SrHfRh in P4/nmm by DFT-r2SCAN → mean Sr Bader volume 24.5 Å3, mean Hf Bader volume 17.3 Å3, mean Rh Bader volume 40.8 Å3
HfTi3N2 in P-3m1 by DFT-r2SCAN → mean Hf Bader volume 19.3 Å3, mean Ti Bader volume 12.2 Å3, mean N Bader volume 11.5 Å3